We ran MACE-MPA-0 (machine-learned potential) on Mn2CoNi4 (Imm2) and found that its formation energy is 0.0 eV per atom. We ran mBEEF on VMoSiC3 (No. 156) (remark: doubtful: it includes the strain energy of another functional's geometry) and found that its formation energy is 0.2 eV per atom. We ran GGA-PBEsol on ScTiPbN (No. 164) (P-3m1 ordering, 17% unlike pairs) and found that its formation energy is -1.2 eV per atom. When HgZn2S2Se (R3m) is calculated with r²SCAN, the formation energy is -0.6 eV per atom.